| crystal | symmetry | case | method | remark | result |
|---|---|---|---|---|---|
| Ra3SrSi2O8 | P-3m1 | - | r2SCAN | - | density 6.70 g/cm³; energy above competing phases 19 meV/atom; cohesive energy 5.91 eV/atom |
| NiSi2O5 | Pbcn | - | r²SCAN+U | - | energy of formation -2.58 eV/atom |
| Rh5AuC4 | P3 | - | r2SCAN | the magnetic order is undecided | largest atomic moment 0.85 μB; magnetisation 0.04 T; size of the spin polarisation at Fermi level 0.00 % |
| V$_{2}$O$_{5}$ (vanadia) | No. 62 | (001) surface | r2SCAN | - | ionization energy 9.12 eV |
| KBaRuF6 | I-4 | - | r2SCAN | - | shear modulus 7 GPa; Young's modulus 19 GPa |
| Co$_{3}$Ni | No. 221 | double counting: fixed, bands: r2scan, kelvin: 600 | r²SCAN+DMFT at 600 K with a fixed double counting | - | magnetic ions' share of the states at the poorer edge of the gap by DMFT, taken as 0 if there is no gap or a wide band sets it 0.00 %; mean lasting moment of the Co atoms by DMFT 0.71 μB |
| Ni$_{3}$MnFe$_{2}$O$_{8}$ | No. 74 | - | HSE06 | - | largest atomic moment 3.73 μB; magnetisation 0.00 T; lead of parallel spins over the best other order -121 meV per magnetic atom |
| Nb2V4O9 | P-3c1 | (10-14) surface | r2SCAN | - | ionization energy 3.90 eV |
| Mg2Fe2Se5 | C2/m | - | r2SCAN | - | largest atomic moment 3.67 μB; magnetisation 0.00 T; lead of parallel spins over the best other order -174 meV per magnetic atom |
| Mg$_{2}$IrO$_{4}$ | No. 55 | - | r2SCAN | - | energy of formation -1.99 eV/atom |
| FeZrO$_{4}$ | No. 13 | - | r²SCAN+U | - | volume 10.5 Å³/atom |
| YMg$_{3}$N$_{3}$ | No. 166 | - | r2SCAN | - | density 3.65 g/cm³; energy above competing phases 279 meV/atom; cohesive energy 4.31 eV/atom |
| MnFe$_{3}$In$_{4}$O$_{12}$ | No. 187 | - | r²SCAN+U | - | shear modulus 73 GPa; Young's modulus 193 GPa |
| HgThMoSe$_{6}$ | No. 7 | - | r²SCAN+rVV10 | - | net moment 0.00 μB/atom |
| AgScMoO5 | Pca21 | - | r2SCAN | - | volume 12.7 Å³/atom |
| TaGe | Cmcm | - | r2SCAN | - | net moment 0.00 μB/atom |
| TiNb2Co4Zn | P4/mmm | - | PBEsol | - | largest atomic moment 0.91 μB; magnetisation 0.41 T; size of the spin polarisation at Fermi level 49 %; lead of parallel spins over the best other order 10 meV per magnetic atom |
| AgGaSnO$_{2}$ | No. 29 | - | r²SCAN+rVV10 | - | density 7.45 g/cm³; energy above competing phases 53 meV/atom; cohesive energy 4.39 eV/atom; states at Fermi level 0.08 per eV per atom |
| CuAlSn2O6 | C2/m | - | r²SCAN+rVV10 | - | density 6.10 g/cm³; energy above competing phases 74 meV/atom; cohesive energy 5.22 eV/atom |
| Ga3VO6 | Pbca | - | r²SCAN+U | - | largest atomic moment 1.48 μB; magnetisation 0.00 T; lead of parallel spins over the best other order -20 meV per magnetic atom |
| Nb3NiSi2 | P42/mmc | - | r2SCAN | - | net moment 0.00 μB/atom |
| Sr$_{2}$TiVN$_{4}$ | No. 99 | double counting: fixed, bands: pbesol, kelvin: 600 | PBEsol+DMFT at 600 K with a fixed double counting, paramagnetic | - | paramagnet's gap by DMFT 0.0 eV; mass enhancement by DMFT 3.70; electronic heat capacity coefficient γ by DMFT, per formula unit 29.5 mJ/(mol K²); paramagnet's largest lasting local moment along one axis by DMFT 0.82 μB; largest instantaneous local moment along one axis by DMFT 1.70 μB |
| Y$_{3}$B$_{2}$ | No. 47 | - | r2SCAN | - | largest atomic moment 0.14 μB; magnetisation 0.00 T; size of the spin polarisation at Fermi level 1 %; lead of parallel spins over the best other order 5 meV per magnetic atom |
| Ag2RhSiSe5 | C2/m | - | r²SCAN+rVV10 | - | energy of formation -0.31 eV/atom |